Computed values

Within DFT (r2SCAN), a silicon atom occupying an indium lattice site (SiIn) (next to 3 P and 1 Sb) in In$_4$PAsSb$_2$ (R3m, No. 160) (biaxial ε$_∥$ = -0.5% on (0001), 25% Si) (remark: doubtful) is found to have a density of states within about 0.4 eV of the Fermi energy of 0.181 states/eV per atom.

A platinum atom occupying a ruthenium lattice site (PtRu) (site 2 of 4) in Ta$_2$NbRu$_9$ (Cmmm, No. 65) (x_Pt = 5.56%) was studied in DFT-PBEsol, where its density of states within about 0.4 eV of the Fermi energy equals 1.024 states/eV per atom.

Within vdW-DF2, WVO$_4$ (P2$_1$, No. 4) is found to have a density of states within about 0.4 eV of the Fermi energy of 0.469 states/eV per atom.

A neutral zirconium vacancy (VZr) in ZrTa$_2$C$_3$ (P$\bar{3}$m1, No. 164) (supercell size: 24 atoms) was studied in DFT (LDA), where its density of states within about 0.4 eV of the Fermi energy equals 0.264 states/eV per atom.